Simulation summary

crystal; space group; functional; result
Cs6AmS4 (cesium americium sulfide); P63mc; r²SCAN+rVV10; effective mass of electrons 0.82 m0
Ca2CoRu3Si4; P-4m2; DFT-r2SCAN; product of resistivity and electron mean free path along the least favourable axis 23.0 ×10⁻¹⁶ Ω m²
intermetallic LuPt2Be; Cmcm; DFT-r2SCAN; "Lu 5d PDOS at EF (states/eV/Lu atom) 0.36; Lu 4f PDOS at EF (states/eV/Lu atom) 0.002; Pt 5d PDOS at EF (states/eV/Pt atom) 0.13"
KAlCr2O8 (potassium aluminum chromium oxide); P-3m1; DFT-r2SCAN; "size of the Al NMR quadrupolar coupling CQ 0.453 MHz; position of the highest-frequency peak in the aluminum NQR spectrum 0.136 MHz; principal EFG component Vzz at the Cr site -0.037 ×10²¹ V/m²; EFG asymmetry parameter η at the Cr site 0.00; size of the Cr NMR quadrupolar coupling CQ 0.133 MHz; position of the highest-frequency peak in the chromium NQR spectrum 0.066 MHz"
La2Ti2SiO9; C2/m; DFT-r2SCAN; "Bader partial charge averaged over La sites 2.24 e; Bader partial charge averaged over Ti sites 2.34 e; Bader partial charge averaged over Si sites 3.31 e; Bader partial charge averaged over O sites -1.38 e"
Ca3TiTa3N8 (calcium titanium tantalum nitride); R-3m; DFT-r2SCAN; "volume-specific absorption cross-section σ_abs/V of a small sphere in H₂O (400–700 nm) 6.0 μm²/μm³; volume-specific absorption cross-section σ_abs/V of a small sphere in H₂O (700–1350 nm) 11 μm²/μm³"
Zn7O2(AsO6)(AsO4); Imma; DFT-r2SCAN; energy offset between the first and second valence bands 0.17 eV
Hf2TaN4 (hafnium tantalum nitride); Fd-3m; DFT-r2SCAN; N(EF) 0.39 per eV per atom
Cr4AlGeC2; P-6m2; DFT-r2SCAN; "minimum Cr–C interatomic distance 1.99 angstrom; minimum Cr–Ge interatomic distance 2.58 angstrom; minimum Cr–Al interatomic distance 2.68 angstrom"
intermetallic Hf2In4Ga; P4/mbm; DFT-r2SCAN; "unscreened free-carrier plasma energy ħω_p 3.40 eV; unscreened plasma energy (minimum over polarisation directions) 2.26 eV; position of the lowest plasmon resonance 13.60 eV; αs (opaque sample) 41 %; T_vis of a 10 nm film 20 %; bandwidth of hyperbolic dispersion 0.00 eV"
Sr2Mn2OSe2F2; I4/mmm; DFT-HSE06; theoretical min. direct gap 3.11 eV
Sc2Ni2Ge (scandium nickel germanide); C2/c; DFT-r2SCAN; theoretical bandgap 0.00 eV
BaTaNbS6; P3; r²SCAN+rVV10 shifted to the HSE06 gap; "ordinary refractive index at 589 nm 3.99; nc(589 nm) 3.51"
Bi4O4I3Cl; Amm2; r²SCAN+rVV10 shifted to the HSE06 gap; "long-wavelength index of refraction 2.56; high-frequency dielectric constant 6.53; optical constant n at 589 nm 2.73; zero-frequency electronic birefringence Δn(0) 0.214; birefringence (λ = 589 nm) 0.269; direct absorption onset at α = 1 μm⁻¹ 2.90 eV"
intermetallic La3Pt2ZnIn3; P-62m; DFT-r2SCAN; "unscreened free-carrier plasma energy ħω_p 3.00 eV; unscreened plasma energy (minimum over polarisation directions) 2.37 eV; position of the lowest plasmon resonance 12.23 eV; plasmonic FOM (−Re ε/Im ε) at 633 nm 0.36; αs (opaque sample) 41 %; T_vis of a 10 nm film 27 %"
Mg2ZnF6 (magnesium zinc fluoride); Pnnm; DFT-r2SCAN; "second-order elastic constant C44 47.8 GPa; second-order elastic constant C55 36.3 GPa; second-order elastic constant C66 39.3 GPa"
Ba2AlNbO6 (barium aluminum niobate); R-3m; r²SCAN shifted to the HSE06 gap; "direct absorption onset at α = 1 μm⁻¹ 4.70 eV; theoretical absorption onset energy minus bandgap 0.48 eV; direct absorption onset at α = 10 μm⁻¹ 5.13 eV; direct-transition absorption coefficient α(589 nm) 0.00 per μm; photovoltaic efficiency limit of a 0.5 μm film from direct optical transitions 0.0 %"
KTi2Br6 (potassium titanium bromide); C2/m; r²SCAN+U+rVV10; "K 3p electron count per atom (filled states) 6.0; band center ε_3p − E_VBM of occupied K states -13.88 eV; Ti 3d electron count per atom (filled states) 2.5; band center ε_3d − E_VBM of occupied Ti states -2.13 eV; Br 4p electron count per atom (filled states) 5.5; band center ε_4p − E_VBM of occupied Br states -3.50 eV"
Cs2Am3O6 (cesium americium oxide); C2/m; DFT-r2SCAN; electronic density of states N(EF) with SO coupling 0.26 per eV per atom
RbAg2PO4; I-42m; DFT-r2SCAN; V/N 14.9 Å³ per atom
Ce7BBr12; R-3; r²SCAN+U; "me* (DOS) 2.3 m0; conduction band effective density of states Nc at room temperature 9e+19 per cm³; separation between the lowest conduction band and the next one of the same spin 0.04 eV; hole mass 3.8 m0; density of states effective mass of holes 5.1 m0; NV (300 K) 2.9e+20 per cm³"
intermetallic VMn2Zn; P4/mmm; DFT-r2SCAN; incompressibility 102 GPa
intermetallic LaIrCd; Cmcm; DFT-r2SCAN; "bare plasma frequency ωpl 3.81 eV; root mean square (RMS) electron velocity on the Fermi surface 5.27 ×10⁵ m/s; ρ0λ product 19.2 ×10⁻¹⁶ Ω m²; minimum unscreened plasma frequency 2.34 eV; Drude plasma energy (maximum over directions) 4.88 eV; resistivity × MFP along the best axis 11.9 ×10⁻¹⁶ Ω m²"
HgCd3S4; P-43m; r²SCAN + SOC; "valence-band split-off energy 0.006 eV; VB spin splitting 8 meV; spin splitting ΔCB 0.00 meV"